Calculated properties

Calculations on RhCl adsorbed on O-precovered Rh(111) with 9.9 O atoms per nm² (1.01 nm² cell) with rev-vdW-DF2 (remark: the layer rearranges into a higher form than its reference, and a lower one may exist; the search may have missed a lower arrangement of the layer) yield a shortest bond from adsorbate Rh to surface Rh of 2.42 Å, a d(Cl_ads–Rh_surf), shortest of 2.43 Å and a Rh–Cl bond length in the adsorbate of 2.32 Å.